Simulation summary

compound, symmetry, case, method, remark, result
3C-SiC (F-43m) containing 1.5×10²¹ cm⁻³ of substitutional As_C (3.12% of the C sublattice), -, "periodic dopants in the neutral charge state, lattice vectors of the r2SCAN-relaxed undoped host, spin-orbit effects omitted", TASK on r2SCAN geometries, not checked against measurements; the Fermi level is uncertain, Fermi level above the conduction band edge 0.603 eV
orthorhombic ScPtGa, Pnma, "r²SCAN geometry, b < a < c setting", DFT-r2SCAN, -, mean Fermi velocity 5.97 ×10⁵ m/s
SOCl₂ adsorbed on the clean NiAl(110) surface, -, 1.08 intact molecules per nm², r2SCAN+rVV10, "this method missed its lab check; at best metastable, as a reacted form is lower in r2SCAN+rVV10", adsorption energy (negative if bound) -0.38 eV
"amorphous Si₂N₂O surface model with NH₂, OH and NH groups at respective areal densities of 1.7, 3.4 and 3.4 nm⁻²", -, "reaction AsH3 → AsH2* + H* (with the H going to the surface's N or O, opening one of the surface's Si-N bonds), 1.18 nm² supercell", HSE06-D3(BJ)//r2SCAN+rVV10, r2SCAN+rVV10 missed its lab check on barriers; its edge-sharing tetrahedra may be unusually reactive; one patch of a glass that a learned potential made; the slab has a lower form, activation barrier (from the adsorbed state) 1.73 eV; transition-state energy (relative to the separated reactants) 1.35 eV
low-density amorphous InGaZnO₄ (5.24 g/cm³), -, "Zn atom (bonded to 4 O; 2.69 Å from the defect) at interstitial H (charge +1; as a hydroxyl; nearest metals Ga at 2.4 Å, Zn at 2.7 Å, Zn at 2.9 Å, Zn at 2.9 Å and Ga at 3.1 Å)", LAK on r2SCAN geometries, such values missed their lab check; a learned potential made the glass, quadrupole coupling C_Q of ⁶⁷Zn 30.9 MHz
SiO₂, -, "primary O recoil, low-quartz structure, supercell of 180 atoms at 0 K, struck atom bound to 2 Si and launched along [-0.78 1 -0.22 -0.16], 89° from the vector to one of them, O at forward distance 3.5 Å and lateral offset 0.8 Å", r2SCAN molecular dynamics, not checked against measurements, energy stored in the relaxed damage (after a recoil of 13.1 eV) 7.59 eV; energy stored in the relaxed damage (after a recoil of 14.3 eV) 7.60 eV
gaseous tris(acetylacetonato)cobalt (Co(acac)3), -, "Co atom (bonded to 6 O), isolated molecule", PBEsol ΔSCF on r2SCAN+rVV10 geometries, "its calibration, in a metal, may not carry over; functionals disagree widely; less sure for a transition metal in a compound", "core-level Co 2p3/2 binding energy (from the vacuum level, calibrated to one measured line) 786.10 eV"
clean Cu(111), -, "reaction Hf(OtBu)4 → C16H35HfO4* + H* (by C-H scission; Hf(OtBu)4 = tetrakis(tert-butoxo)hafnium) at a full inhibitor layer of pyridine (bound by pyridine → C5H4N* + ½ H2; 4.7 per nm²), less one molecule per cell,, 1.48 nm² supercell", r2SCAN+rVV10, -, Bader charge of the reacting Cu atom at the transition state 0.19 e; Bader charge of the reacting C atom at the transition state -0.18 e; Bader charge of the reacting H atom at the transition state -0.13 e
"Si(100)-(2×1), with one OH and one H on each dimer, and every OH on the same side of the row", -, "surface O atom (bonded to Si, and to Si of the adsorbate; level with the adsorbate-free surface's top heavy atom) beside the adsorbed product of the step O-H* + SiMe3(NMe2) → O-SiMe3* + HNMe2, coverage 0.85 per nm²", HSE06 ΔSCF on r2SCAN+rVV10 geometries, "its lab check passed, but had no case like this; the product may have lower forms", "core-level O 1s binding energy (from the vacuum level of the adsorbate-free surface, calibrated to one measured line) 535.69 eV"
gas-phase electron-impact dissociative ionization SiH₂I + e⁻ → H⁺ + SiHI + 2e⁻, -, -, r2SCAN-D4//ωB97X-D3(BJ), not checked against measurements, thermochemical threshold energy at 0 K 16.33 eV
GaN, -, "Co interstitial (Coᵢ), charge +2, spin 3/2, about C3v symmetry, nucleus: N with 4 Ga at 1.98 to 2.00 Å, 2.41 Å from the atom with the most spin, mean of 3 alike", r2SCAN on HSE06 geometries, -, quadrupole coupling eQVzz/h of ¹⁴N -0.64 MHz; net spin on the atom (in its Voronoi cell) 0.055 electrons
H transfer from adsorbed CH₃CH₂CH₂ to the Ni/Si-terminated NiSi(010) surface (unit cell with b < a < c) to give CH₃CHCH₂* and H*, -, -, RPBE//rev-vdW-DF2, -, activation barrier from the adsorbed reactant 1.29 eV
gaseous BCl(O2CH), -, name: chloro(formato)boron, ωB97M-V//ωB97X-D3(BJ), not checked against measurements, adiabatic electron affinity 1.29 eV
clean Ru(0001), -, "reaction C2F3O2* → C2F3O* + O* at a full inhibitor layer of CF3COOH (bound by CF3COOH → C2O2F3* + ½ H2; 6.3 per nm²), 1.57 nm² supercell", transition-state theory on r2SCAN+rVV10, this method missed its lab check on layers' densities and losses, "Arrhenius activation energy of the forward reaction (250 °C) 1.32 eV; log10 of the prefactor of the forward reaction in s⁻¹ (250 °C) 13.1; log10 of the rate constant of the forward reaction in s⁻¹ (250 °C) 0.4; log10 of the forward rate per site in s⁻¹, ignoring the reverse reaction (250 °C) 0.4"
S occupying an Al site at the coincidence-site-lattice Σ7 (321)[1̄11] symmetric tilt boundary in CsCl-type RuAl, -, solute coverage of one atom per 1.00 nm², DFT-r2SCAN, not checked against measurements; the host has moments that may be an artifact, Rice-Wang change in the work of separation per solute atom (negative if embrittling) (solute at its most stable site on either fracture surface) -1.13 eV; change in the work of separation per area (solute at its most stable site on either fracture surface) -0.18 J/m²; free-surface segregation energy from a substitutional site in bulk RuAl (negative if bound) (solute at its most stable site on either fracture surface) -2.03 eV
orthorhombic Ca₃Ga₅, Cmcm, "r²SCAN geometry, a < b < c setting", r2SCAN+SOC + Boltzmann transport with a constant mean free path, the same calculation in r2SCAN missed its lab check; so anisotropic that a polycrystal's value can lie far from the mean, apparent carrier density from the size of the mean Hall coefficient at 295 K 1.28 ×10²² cm⁻³; Hall mobility at 295 K per nm of mean free path 1.50 cm²/(V s)
bare TiSi₂ (001) substrate (C54 phase), -, "N atom (bonded to 2 C and Hf) of intact adsorbed HfCp(NMe2)3, adsorption density 0.64 nm⁻²", PBEsol ΔSCF on r2SCAN+rVV10 geometries, "not checked against measurements; the thin slab distorts; the surface is metastable, as it has a lower form; partly dissociated, with a bond stretched by over 18%; the hole is probably overscreened in this small cell; a charge-transfer final state, so the main line may lie higher", "core-level N 1s binding-energy shift (relative to N bonded to 2 C and Hf in gaseous HfCp(NMe2)3, after adding the adsorbate-free surface's work function) -1.06 eV"
beta-Ga₂O₃, C2/m, "O self-interstitial (Oᵢ), charge -2, Cs symmetry, atom: the defect's O, with 4 Ga and 3 O as neighbours", DFT-r2SCAN, -, "on-site force constant (stiffest axis, with all other atoms held) 15.9 eV/Å²; on-site force constant (middle axis, with all other atoms held) 12.7 eV/Å²; on-site force constant (softest axis, with all other atoms held) 9.47 eV/Å²"
Σ11 (441)/(-2-25)[1-10] asymmetric tilt grain boundary in bcc Ta, -, -, DFT-r2SCAN, not checked against measurements, work of cleaving the perfect crystal on the boundary's planes 5.70 J/m²
a free-standing (010) film of 6 cation layers cut from monoclinic (P21/c) HfO2, -, with 2 × (O added as a peroxide) on each face per 26 Å² cell, r2SCAN+rVV10, not checked against measurements, mean bond length of O bound to 4 cations (at the surface) 2.19 Å; mean Bader charge of O bound to 4 cations (at the surface) -1.34 e; mean bond length of peroxide O bound to 2 cations (at the surface) 2.15 Å; mean Bader charge of peroxide O bound to 2 cations (at the surface) -0.65 e
cubic Rh, Fm3̄m, substitutional Mo on the Rh site at the maximum of the generalized stacking fault energy (GSFE) curve for 1/6[112̄] slip on the (111) plane, PBEsol on r2SCAN geometries, not checked against measurements, "segregation energy (on the site nearest the fault plane, negative if bound) 0.058 eV; segregation energy (on the lowest site near the fault, negative if bound) -0.127 eV"
F/rutile-GeO₂(110) (clean surface), -, 0.93/nm² coverage, RPBE-D3//r2SCAN+rVV10, "not checked against measurements; a self-trapped state could be lower; the gap nearly closes, so it's sensitive to the cell and method; depends on the slab's thickness", adsorption energy (negative if bound) -2.35 eV; adsorption energy (against half a free F2 molecule) -1.37 eV
phosphosilicate glass with one P to eight Si (modelled as Si32P4O74), -, "one NO molecule, at one cell's bottleneck, in a ring of 9 Si, 1 P and 10 O atoms, centred 2.04 Å from the nearest atom of the undisturbed glass, closest contact N to O 2.55 Å", rev-vdW-DF2 on r2SCAN+rVV10 geometries, not checked against measurements; the glass is a bond-switching model; the search can miss sites where the gas takes an electron or reacts, "barrier to permeation (highest point of the easiest path through the glass, relative to the free gas) 0.72 eV; barrier to diffusion (highest point of the easiest path through the glass, relative to the lowest site) 0.96 eV"
clean (110) surface of InP, -, "Cl atom (in ClMoO2; bonded to Mo) of the adsorbed product of the step MoO2Cl2 → MoO2Cl* + Cl*, adsorption density 0.68 nm⁻²", PBEsol ΔSCF on r2SCAN+rVV10 geometries, "not checked against measurements; the product may have lower forms; less sure, as electrons probably drifted into a level that the hole pulls down", core-level Cl 2p3/2 binding-energy shift (relative to Cl bonded to Mo in gaseous MoO2Cl2) -2.30 eV
amorphous In-Zn oxide (In:Zn = 2:1), -, "O atom (bonded to 3 In and 1 Zn; 3.59 Å from the defect) at an O vacancy holding one H (charge +1; as H on metal; the missing O was bonded to 3 In and 1 Zn; nearest metals Zn at 2.2 Å, In at 2.2 Å, In at 2.3 Å, In at 2.3 Å and Zn at 3.4 Å)", LAK on r2SCAN geometries, such values missed their lab check; a learned potential made the glass, quadrupole coupling C_Q of ¹⁷O 3.18 MHz
cubic In₂O₃, -, "In-site vacancy (V(In)), at the In site with 6 O neighbors (average distance 2.19 Å), spin moment 3 μB in the +2 charge state and 2 μB in the +1 charge state", r2SCAN + one-dimensional multiphonon theory with HSE06 coupling, "the same atoms are lower as another defect; the spin is unsure; one charge would lose its carrier to a band; other routes probably dominate; such values missed their lab check badly, and real capture can be far faster", direct multiphonon capture cross-section at 300 K (electron capture at charge +2) 3.4e-21 cm²
bixbyite Y₂O₃, -, "F-F pair (F(O)–F(O)), lowest-energy structure taken separately for each charge", DFT-r2SCAN, the supercell may bias an open shell's anisotropy; not checked against measurements, "slope of the formation energy with tensile biaxial strain in the (001) plane (charge -1, Fermi level at the valence band top, minimum over orientations) -108 meV/%; slope of the formation energy with tensile biaxial strain in the (001) plane (charge -1, Fermi level at the valence band top, maximum over orientations) -70 meV/%; slope of the formation energy with tensile strain under uniaxial stress along [110] (charge -1, Fermi level at the valence band top, minimum over orientations) -49 meV/%; slope of the formation energy with tensile strain under uniaxial stress along [110] (charge -1, Fermi level at the valence band top, maximum over orientations) -17 meV/%"
gaseous Ru(acac), -, name: (acetylacetonato)ruthenium, binary-encounter-Bethe (BEB) theory on Hartree-Fock orbitals with an ωB97M-V threshold, not checked against measurements; Hartree-Fock's electronic state may differ from DFT's; a ground state's spin is unsure, total electron-impact ionization cross section at 50 eV 19.4 Å²; total electron-impact ionization cross section at 70 eV 20.7 Å²; total electron-impact ionization cross section at 100 eV 20.5 Å²; total electron-impact ionization cross section at 200 eV 16.8 Å²; total electron-impact ionization cross section at 500 eV 10.1 Å²; total electron-impact ionization cross section at 1000 eV 6.19 Å²
isolated system of one neutral helium atom and one neutral strontium atom, -, "state: lowest found, energy reference: free atoms", scalar-relativistic ωB97M-V, not checked against measurements, interaction energy (0.7 Å apart) 78.61 eV; interaction energy (0.8 Å apart) 52.01 eV; interaction energy (0.9 Å apart) 35.80 eV; interaction energy (1 Å apart) 25.21 eV; interaction energy (1.1 Å apart) 17.89 eV; interaction energy (1.2 Å apart) 12.69 eV
"SiO₂ on strain-free, (001)-oriented Si₀.₂₅Ge₀.₇₅", -, "Ge atom (bonded to 1 H at 1.53 Å, 1 Si at 2.34 Å and 2 Ge at 2.46 to 2.48 Å; 0.5 Å into the Si0.25Ge0.75 from the interface) in a stack", r2SCAN ΔSCF on HSE06 geometries, atoms' shifts narrowly missed their lab check; one small model of the interface; the alloy is an ordered stand-in, core-level Ge 2p binding-energy shift (relative to the mean line inside the Si0.25Ge0.75) 0.23 eV
W(CO)₆ adsorbed on Si-terminated t-WSi₂(112), -, -, detailed balance with unit sticking on r2SCAN+rVV10//rev-vdW-DF2, the same calculation in rev-vdW-DF2 missed its lab check on binding energies, log10 of the desorption rate constant in s⁻¹ (200 °C) 8.9; log10 of the desorption rate constant in s⁻¹ (300 °C) 10.5; log10 of the desorption rate constant in s⁻¹ (400 °C) 11.6
clean (101̄0) surface of AlN, -, surface Al atom (bonded to 4 N; 0.8 Å below the surface's top heavy atom; one of 6 alike), r2SCAN on r2SCAN+rVV10 geometries, -, "Bader charge of Al (ground state) 2.40 e; Bader charge of Al (with the core hole, counting its charge) 2.71 e"